## fcc Pd, at a pressure of 3 GPa
LDA results
density of states within about 0.2 eV of the Fermi level: 2.163 states/eV per atom
mean Fermi velocity: 2.963 10⁵ m/s

## TiHf₂NbC₄ [C2/m, #12], ε_biax = +1.6% in the (100) plane
PBE results
density of states within about 0.2 eV of the Fermi level: 0.243 states/eV per atom

## Hg2AuBi [F-43m]
r2SCAN+rVV10 results
remark: doubtful: the k-mesh, or the interpolation on it, may be too coarse
density of states within about 0.2 eV of the Fermi level: 0.518 states/eV per atom
mean Fermi velocity: 8.163 10⁵ m/s

## YSnPI₂ [P6̄m2, #187], at a pressure of 6 GPa
LDA results
remark: doubtful
density of states within about 0.2 eV of the Fermi level: 0.290 states/eV per atom

## PdSn [R3̄m, #166]
TPSS results
density of states within about 0.2 eV of the Fermi level: 0.545 states/eV per atom
mean Fermi velocity: 6.827 10⁵ m/s
energy relative to the Pnma structure: 178.0 meV/atom

## ZnSiP₂ [P3m1, #156]
r2SCAN results
density of states within about 0.2 eV of the Fermi level: 0.157 states/eV per atom
mean Fermi velocity: 3.281 10⁵ m/s

## CuGaO₂ [R3m, #160], under uniaxial strain of +0.5% in the [11̄00] direction
PBEsol results
density of states within about 0.2 eV of the Fermi level: 0.356 states/eV per atom
mean Fermi velocity: 1.793 10⁵ m/s
energy relative to the unstrained cell: 0.022 meV/atom
uniaxial stress, positive in tension: 0.303 GPa

## PtNiCu₂Al₄ [Pmmm, #47]
PBEsol results
density of states within about 0.2 eV of the Fermi level: 0.248 states/eV per atom

## ordered CdS₀.₅Se₀.₅ [C2/m, #12], ε_biax = -0.75% in the (100) plane
WC results
density of states within about 0.2 eV of the Fermi level: 0.093 states/eV per atom
energy relative to the unstrained cell: 0.835 meV/atom
mean in-plane stress, positive in tension: -0.824 GPa

## Sn₂CGe [R3m, #160], +2.25% (0001) biaxial strain, out-of-plane dimension fixed
LDA results
density of states within about 0.2 eV of the Fermi level: 0.178 states/eV per atom
energy relative to the unstrained cell: 10.59 meV/atom
mean in-plane stress, positive in tension: 3.539 GPa

## Na₂KVF₆ [Fm3̄m, #225]
r2SCAN results
density of states within about 0.2 eV of the Fermi level: 0.754 states/eV per atom
spin polarisation near the Fermi level: 100 %
largest spin moment on one atom: 1.834 μB

## L12 Pt₃Ga, under uniaxial strain of +3% in the [001] direction
revTPSS results
density of states within about 0.2 eV of the Fermi level: 0.656 states/eV per atom
mean Fermi velocity: 3.511 10⁵ m/s
uniaxial stress, positive in tension: 6.637 GPa